Calculated properties

When ordered In0.6Ga0.4Sb (Cm) is calculated with r²SCAN, the smallest first-neighbour distance of gallium is 2.661 Å and the maximum first-shell Ga–neighbour separation r_max is 2.703 Å.
When ordered ScTaAl1.5Ga0.5Si2 (C2) is calculated with GGA-PBE, the smallest first-neighbour distance of gallium is 2.692 Å and the maximum first-shell Ga–neighbour separation r_max is 3.452 Å.
When Zn2GaAl3O8 (Cm) is calculated with LDA, the smallest first-neighbour distance of gallium is 1.799 Å and the maximum first-shell Ga–neighbour separation r_max is 2.018 Å.
When Ti2GaSeS2 (C2) is calculated with GGA-PBEsol, the smallest first-neighbour distance of gallium is 2.463 Å and the maximum first-shell Ga–neighbour separation r_max is 2.657 Å.
We ran GGA-PBEsol on β-Ga2O3 (C2/m) and found that its smallest first-neighbour distance of gallium is 1.839 Å and its maximum first-shell Ga–neighbour separation r_max is 2.080 Å.
When Ga2Al5As7 (gallium aluminum arsenide) (C2) is calculated with GGA-PBEsol, the smallest first-neighbour distance of gallium is 2.466 Å and the maximum first-shell Ga–neighbour separation r_max is 2.469 Å.
We ran GGA-PBE on Ga2Al2N3P (Cm) and found that its smallest first-neighbour distance of gallium is 2.011 Å and its maximum first-shell Ga–neighbour separation r_max is 2.228 Å.
We ran GGA-PBE on ordered Ga0.4Al0.6 (C2/m) and found that its smallest first-neighbour distance of gallium is 2.850 Å and its maximum first-shell Ga–neighbour separation r_max is 2.985 Å.
When ordered Ga0.75Al0.25N (Cm) is calculated with GGA-PBEsol, the smallest first-neighbour distance of gallium is 1.935 Å and the maximum first-shell Ga–neighbour separation r_max is 1.960 Å.
We ran GGA-PBE on In10GaSn intermetallic (C2) and found that its smallest first-neighbour distance of gallium is 3.294 Å and its maximum first-shell Ga–neighbour separation r_max is 3.380 Å.
When ordered In0.75Ga0.25P0.5As0.5 (Cm) is calculated with GGA-PBE, the smallest first-neighbour distance of gallium is 2.440 Å and the maximum first-shell Ga–neighbour separation r_max is 2.494 Å.
We ran PBE+D3(BJ) on ordered In0.75Ga0.25Te0.25Se0.75 (Cm) and found that its smallest first-neighbour distance of gallium is 2.533 Å and its maximum first-shell Ga–neighbour separation r_max is 2.665 Å.